Simulation summary

| Crystal | Symmetry | Case | Method | Remark | Result |
|---|---|---|---|---|---|
| the gas-phase abstraction MoCl4 + CH3 → MoCl3 + CH3Cl | - | - | transition-state theory with Eckart tunneling on CCSD(T)//ωB97X-D3(BJ) | not checked against measurements; its basis overbinds saddles with such heavy atoms, so the barrier is probably too low | log10 of the rate constant in cm³ molecule⁻¹ s⁻¹ (100 °C, high-pressure limit) -18.2; log10 of the rate constant in cm³ molecule⁻¹ s⁻¹ (200 °C, high-pressure limit) -16.9; log10 of the rate constant in cm³ molecule⁻¹ s⁻¹ (300 °C, high-pressure limit) -16.1; log10 of the rate constant in cm³ molecule⁻¹ s⁻¹ (400 °C, high-pressure limit) -15.5 |
| gas-phase reaction HfCl4(NH3) → HfCl4 + NH3 | - | - | PBE0-D3(BJ) | - | Hf-N distance to the leaving ligand in the reactant 2.390 Å; total Wiberg-Mayer bond order to the leaving ligand 0.35; relaxed force constant of the bond that breaks 91 N/m; Bader charge on the leaving ligand in the reactant 0.08 e; electronic dissociation energy to unrelaxed fragments 131 kJ/mol |
| low-density a-InGaZnO4 (ρ = 5.24 g/cm³) | - | O atom (bonded to 3 In; 1.59 Å from the defect) at interstitial H (charge -1; as a hydroxyl; nearest metals Ga at 2.5 Å, In at 2.6 Å, In at 2.8 Å, In at 2.8 Å and In at 3.1 Å) | r2SCAN | such values missed their lab check; a learned potential made the glass; metals trap two of the electrons, and in HSE06 such forms are almost never as stable as charge +1 | quadrupole coupling C_Q of ¹⁷O 1.87 MHz; field-gradient asymmetry η 0.26 |
| wurtzite AlN | P63mc | vacancy–boron defect pair (V_Al–B_Al), charge -2, spin 1/2, about C1 symmetry, nucleus: Al with 4 N at 1.87 to 1.95 Å, 1.95 Å from the atom with the most spin | PBEsol on HSE06 geometries | - | quadrupole coupling eQVzz/h of ²⁷Al 5.33 MHz; net spin on the atom (in its Voronoi cell) 0.004 electrons |
| rutile-phase TiO2 containing 1 Mg in place of Ti and 1 vacant O site per 8 formula units | - | (001) epilayer, -2% biaxial strain, most stable atomic arrangement identified, sp. gr. Cm, ideal rutile crystal axes chosen so that a ≤ b | LDA | not checked against measurements; undoped rutile TiO2 comes out much too soft; includes local shifts around the defects | mean polar displacement of Ti along a 0.007 Å; mean polar displacement of Ti along b 0.007 Å; mean polar displacement of Ti along c 0.094 Å |
| O-terminated TiN(111) with 1 ML O on the sites of the next N layer and H on 1/3 of the O atoms | - | reaction O-H* + MoO2Cl2 → O-MoOCl2(OH)*, 0.93 nm² periodic slab model | optB88-vdW//r2SCAN+rVV10 | r2SCAN+rVV10 missed its lab check on barriers; crowded by its periodic images; the adsorbed molecule is an ion | activation barrier (from the adsorbed state) 0.06 eV |
| hydroxylated monoclinic HfO2 (-111) facet with 2.3 terminal OH and 2.3 μ-OH groups per nm² | - | C atom (in C5H6HfO; bonded to H, 2 C and Hf; one of 5 alike) of the adsorbed product of the step (O)2Hf(C5H5)(NMe2)* + H2O → (O)2Hf(C5H5)(OH)* + HNMe2 (earlier: HfCp(NMe2)3 binds at O-H and loses NMe2 as HNMe2, then the grafted group loses NMe2 as HNMe2 to another O-H), adsorbed at an areal density of 0.76/nm² | r2SCAN+rVV10 | the product may have lower forms | bond length C-H 1.08 Å; shortest bond length C-C 1.41 Å; longest bond length C-C 1.42 Å; bond length C-Hf 2.54 Å; height above the adsorbate-free surface's top heavy atom 2.5 Å |
| Mg in place of Ti paired with a vacancy of O at the head-to-tail 90° domain wall on (101) in tetragonal PbTiO3 | - | charge 0, defect at (0.5, 0.5, 0.5) and (0.5, 0.5, 0) of the non-polar parent's cell, one defect per 89 Å² of wall | r2SCAN on r2SCAN+rVV10 geometries | not checked against measurements | binding energy to the wall (positive if they attract) 0.340 eV; size of its energy difference between the two domains 0.106 eV |
| D022 Pd3Ta | I4/mmm | r2SCAN-relaxed structure | LAK + Boltzmann transport with a constant mean free path | the same calculation in r2SCAN missed its lab check | apparent carrier density from the size of the mean Hall coefficient at 295 K 2.94 ×10²² cm⁻³; Hall mobility at 295 K per nm of mean free path 1.43 cm²/(V s) |
| diamond cubic Si | Fd-3m | Sn on Si's site next to a vacancy of Si, in its lowest form at each charge | HSE06 | the spin is unsure | relaxation volume (charge 0) -10.9 Å³; slope of the formation energy with tensile biaxial strain in the (001) plane (charge 0) 84 meV/%; slope of the formation energy with tensile strain under uniaxial stress along [110] (charge 0, minimum over orientations) -24 meV/%; slope of the formation energy with tensile strain under uniaxial stress along [110] (charge 0, maximum over orientations) 103 meV/% |
| shorted thin-film capacitor of wurtzite-structured AlN(0001) with O-terminated IrO2(101) as top and bottom electrodes | - | 8 cation monolayers, rutile-phase IrO2 epitaxially strained to the film, monodomain | PBEsol on r2SCAN+rVV10 geometries | the same calculation in HSE06 missed its lab check; an electrode reconstructed; an interface reacted | electron barrier (interface that the polarization points away from) 2.84 eV; electron barrier (interface that the polarization points toward) 2.51 eV; hole barrier (interface that the polarization points away from) 1.37 eV; hole barrier (interface that the polarization points toward) 1.69 eV |
| a free-standing (011) film of 8 cation layers cut from monoclinic (P21/c) Hf0.5Zr0.5O2 | - | Hf and Zr in alternate planes, bare | HSE06 on r2SCAN+rVV10 geometries | not checked against measurements | surface energy (mean of both faces) 1.54 J/m²; energy relative to the bulk monoclinic (P21/c) phase 453.0 meV per cation; magnitude of the difference between its faces' vacuum levels 0.02 eV |